[WC] tetragonal LiYTe2 in I41/amd, tetragonal: elastic constant C13 = 12.19 GPa, elastic constant C33 = 66.50 GPa, elastic constant C44 = 17.15 GPa, Poisson's ratio (Hill average) = 0.244, longitudinal speed of sound in a polycrystal = 3.813 km/s, transverse speed of sound in a polycrystal = 2.220 km/s